{"formula": "InGaAl4N6", "sg": "#8", "case": "under biaxial strain of -1% in the (010) plane", "xc": "DFT-PBE", "hole eff. mass (directional harmonic avg.) [mₑ]": 0.641, "energy relative to the unstrained structure [meV atom⁻¹]": 2.701, "average in-plane stress (tensile positive) [GPa]": -3.603}
{"formula": "PbHgI4", "sg": "#156", "xc": "optB88-vdW+U", "hole eff. mass (directional harmonic avg.) [mₑ]": 0.818}
{"formula": "AlB2N3", "sg": "Cmc21", "case": "at 8 GPa", "xc": "DFT (r2SCAN)", "remark": "doubtful", "hole eff. mass (directional harmonic avg.) [mₑ]": 1.078}
{"formula": "YSi2NbO8", "sg": "#82", "xc": "DFT-PBE", "hole eff. mass (directional harmonic avg.) [mₑ]": 1.515}
{"formula": "HfSn3S2Se6", "sg": "P3m1", "xc": "PBE+D3(BJ)", "hole eff. mass (directional harmonic avg.) [mₑ]": 0.536}
{"formula": "scandium tantalate", "sg": "#36", "xc": "DFT-PBEsol", "remark": "doubtful", "hole eff. mass (directional harmonic avg.) [mₑ]": 1.429}
{"formula": "HfNiSi", "sg": "#216", "case": "+3% biaxial strain in (001), no Poisson relaxation", "xc": "DFT (r2SCAN)", "hole eff. mass (directional harmonic avg.) [mₑ]": 0.528}
{"formula": "HfGe2SiO8", "sg": "#6", "case": "using the HfTi2SiO8 cell parameters", "xc": "DFT (r2SCAN)", "hole eff. mass (directional harmonic avg.) [mₑ]": 1.623}